- a Si dangling bond (backed by three N) with Sb in place of the Si near the interface of SiO2 on Si3N4, 6.8 Å into the amorphous Si3N4 from interface 1: r²SCAN (remark: one site in one model; one charge is only metastable; the glass itself may hold the carrier; the same calculation in HSE06 missed its lab check) E(+1/0) − E_V, with E_V of amorphous Si₃N₄ -0.30 eV